First-principles data

compound & space group & method & volume magnetization μ_0M [T] & electron spin polarisation at ε_F [%] \\
\hline
Ba7PdBi2O2 & I4/mmm, no. 139 & r²SCAN+rVV10 & 0.022 & 45 \\